## AlGaSb2 (P-4m2)
DFT-HSE06 results
remark: doubtful: it includes the strain energy of another functional's geometry
enthalpy of mixing ΔH_mix from the F-43m end members GaSb and AlSb: 2.010 meV/atom